DFT results

Crystal  Symmetry  System  Functional  Remark  Formation energy from the elements [eV/atom]
MoWSiGe3  #8  2/2 superlattice  DFT-LDA  doubtful: it includes the strain energy of another functional's geometry  -0.2
Cu2Ni2InSb  #44  1/1 superlattice  MACE-MPA-0 (machine-learned potential)  -  0.0
Sc4Os3Ru3Co2  #166  2/2 superlattice  GGA-PBEsol  -  -0.3
La2Lu2SiGeO  #123  2/2 superlattice  GGA-PBEsol  -  -1.4
TiNbMoRu4Ag  #99  2/2 superlattice  MS-PBEl  -  -0.1
Hf4MnFeIr2  #123  1/1 superlattice  LAK  -  -0.6
MnFeNi4GaSi  #123  1/1 superlattice  MACE-MPA-0 (machine-learned potential)  -  -0.3
ZrMnCoSn  F-43m  -  PET-OMat-S (machine-learned potential)  -  -0.2